{"compound": "amorphous-phase Al2O3", "system": "reaction Al-O + HCl → Al-Cl + H-O of one molecule with one Al-O bond, attack on the Al of an AlO4 unit at one 1.77 Å bond chosen for a low saddle point, leaving O shared by 3 Al at 91° and 138° to that bond", "method": "r2SCAN+rVV10", "remark": "this method missed its lab check on reaction energies; a learned potential made the glass; other bonds change too; the search is unsure in glasses with a metal; the molecule falls apart with next to no barrier; the attacked bond doesn't fully break", "free energy of reaction (each gas at 1 bar, 25 °C) [eV]": 0.40, "free energy of reaction (each gas at 1 bar, 400 °C) [eV]": 0.99, "free energy of reaction (each gas at 1 bar, 900 °C) [eV]": 1.74}
{"compound": "hydrogenated amorphous silicon carbonitride (SiCN:H) with 39% H (modelled as Si36N22C28H54)", "system": "reaction Si-CH3 + HBr → Si-Br + CH4 of one molecule with one Si-CH3 bond, at one 1.87 Å bond picked as typical, with the attacked Si bonded to 1 H and 3 C, and the leaving C to 3 H and 1 Si at angles of 105°, 113° and 114° to the bond", "method": "r2SCAN+rVV10", "remark": "this method missed its lab check on reaction energies; the glass is a bond-switching model", "free energy of reaction (each gas at 1 bar, with the by-product removed to the gas, 25 °C) [eV]": -1.11, "free energy of reaction (each gas at 1 bar, with the by-product removed to the gas, 400 °C) [eV]": -1.08, "free energy of reaction (each gas at 1 bar, with the by-product removed to the gas, 900 °C) [eV]": -1.02}
{"compound": "porous organosilicate glass (SiCOH) with a CH3:Si ratio of 2:3 (Si27C18O45H54 model)", "system": "reaction Si-O + H2O → Si-OH + H-O of one molecule with one Si-O bond, for one 1.61 Å Si–O bond chosen for its low-energy transition state, attacked Si coordinated by 4 O, leaving O by 2 Si, Si–O–Si angle 133°", "method": "r2SCAN+rVV10", "remark": "this method missed its lab check on reaction energies; the glass is a bond-switching model", "free energy of reaction (each gas at 1 bar, 25 °C) [eV]": 0.32, "free energy of reaction (each gas at 1 bar, 400 °C) [eV]": 0.91, "free energy of reaction (each gas at 1 bar, 900 °C) [eV]": 1.66}
{"compound": "amorphous SiBCN network in which 8% of the atoms are hydrogen (simulation cell Si28B24N54C8H10)", "system": "reaction Si-N + HF → Si-F + H-N of one molecule with one Si-N bond, at one representative 1.74 Å Si–N bond, attacked Si coordinated by 4 N, leaving N by 1 B and 2 Si at 116° and 121° to that bond", "method": "r2SCAN+rVV10", "remark": "this method missed its lab check on reaction energies; the glass is a bond-switching model; other bonds change too; this glass's gap and easiest reactions may be those of defects; the attacked bond doesn't fully break", "free energy of reaction (each gas at 1 bar, 25 °C) [eV]": 0.45, "free energy of reaction (each gas at 1 bar, 400 °C) [eV]": 1.06, "free energy of reaction (each gas at 1 bar, 900 °C) [eV]": 1.85}